Computed values

LiCa2AgCl6 (R3, No. 146), +2% biaxial strain in the (0001) plane
functional: PBEsol
calculated direct gap Eg,dir: 3.593 eV